DFT results

Within GGA-PBEsol, a neutral missing O atom (site 4 of 4) in W₂ReO₉ in Cmmm, no. 65 (24-atom cell) is found to have an average DOS within approximately ±0.4 eV of the Fermi level of 0.378 states/eV per atom. Within r²SCAN, a neutral missing Au atom (next to 10 Au and 2 Ti) in TiAu₈ in I4/mmm, no. 139 (27-atom cell, Au-rich) is found to have a defect formation enthalpy ΔHf of 0.64 eV. The (1 0 0) surface of BaMgIn₃ in I4̄m2, no. 119 (4.8 Å film) was studied in GGA-PBEsol, where its average DOS within approximately ±0.2 eV of the Fermi level equals 0.499 states/eV per atom. A P-for-As substitution in Ni₅SiAs in P4/mmm, no. 123 (1 in 4) was studied in PET-MAD-S 1.6 (machine-learned potential), where its substitution energy equals -0.88 eV. An Au-for-Pb substitution (site 7 of 7) in Pb₇S₄Se₃ in Cm, no. 8 (1 in 21) was studied in PET-OMAD-S (machine-learned potential), where its substitution energy equals 1.67 eV. A neutral Ir vacancy (9-fold site) in Sc5Ir3 in P-1 (32-atom cell, Sc-rich) was studied in GGA-PBEsol, where its defect formation enthalpy ΔHf equals 0.47 eV. Within r²SCAN, a neutral missing Ga atom (site 3 of 4) in Ga₄AlP₂As₃ in P1, no. 1 (30-atom cell, from the pure elements) is found to have a defect formation enthalpy ΔHf of 4.31 eV. Within r²SCAN, an As-for-N substitution (site 2 of 4) in Ga₇N₄P₃ in Cm, no. 8 (1 in 12) is found to have a lattice parameter a of 6.081 angstrom, a b of 3.512 angstrom, a c-axis lattice parameter of 20.28 angstrom, an average bond length at the dopant site (4 nearest neighbors) of 2.384 angstrom and a volume change per atom of 3.321 %. Within GGA-PBEsol, neutral Ni on the Ir site in IrRh₂NiAl₄ in R3̄m, no. 166 (32-atom cell, from the pure elements) is found to have a defect formation enthalpy ΔHf of 0.66 eV. Within PET-OMat-S (machine-learned potential), CoPt₂O₆ in P3̄1m, no. 162 is found to have a wavenumber of the lowest-lying optical phonon at the Brillouin zone centre (negative if imaginary) of 160.9 1/cm. Within r²SCAN, an Ir-for-Ni substitution in Ni₃C in R3̄c, no. 167 (1 in 24) is found to have a substitution energy of 0.52 eV. Within r²SCAN, the (101̄0) surface of CaZnIn in P6̄2m, no. 189 (12.6 Å film) is found to have an average DOS within approximately ±0.2 eV of the Fermi level of 0.493 states/eV per atom. Within MACE-MPA-0 (machine-learned potential), Zr₂ZnPd₈Ag in I4mm, no. 107 (far pair) (remark: doubtful: the result may have an error that comes from the set-up or the analysis) is found to have an E(pair) − E(isolated defects) of -0.951 eV. Within optPBE-vdW, Sr₃Zn₃Si₂Ge in R32, no. 155 is found to have a volume per atom of 24.8 Å3/atom. The (101̄0) surface of Zr₃RuZn₂ in P3̄m1, no. 164 (15.9 Å film) was studied in r2SCAN+SOC, where its work function φ equals 3.76 eV. Sb substituting for Se (site 7 of 8) in HfZrSn2Se8 in P3m1 (1 in 32) was studied in rVV10 (remark: doubtful), where its net spin magnetisation per cell equals 0.905 μB and its maximum atom-resolved spin moment equals 0.208 μB.